DFT results

Within DFT-LDA, In2GaP3 (Cm) (-0.5% biaxial strain in the (001) plane) is found to have a calculated bandgap of 0.75 eV.

ZrNbO4 (P-4m2) (-0.75% biaxial strain in the (001) plane) was studied in r²SCAN, where its calculated bandgap equals 0.00 eV.

Within revPBE, WMoRuB2 (Cmmm, orthorhombic) is found to have a calculated bandgap of 0.00 eV.

Within GGA-PBEsol, monoclinic LiYO2 (P21/c) is found to have a calculated bandgap of 4.22 eV.

Experiment gives GaP0.5As0.5 (alloy, F-43m) a band gap of 2.05 eV. Ga2PAs (P3m1, trigonal) was studied in r2SCANh, where its calculated bandgap equals 1.62 eV.

InGa3S4 (P3m1, trigonal) was studied in PBE+D3(BJ), where its calculated bandgap equals 1.29 eV.

Within GGA-PBEsol, a 2D sheet of Al2SeS (-0.75% biaxial strain in its plane) is found to have a calculated bandgap of 2.02 eV.

Sn2GeSiO8 (Pm, monoclinic) was studied in HSE06@PBE, where its calculated bandgap equals 3.34 eV.